According to DFT-PBE, a (10-11)-oriented surface of Al1 Ga1 O3 in R-3, #148 (slab thickness = 12.2 Å) has a surface energy of 1.63 J/m².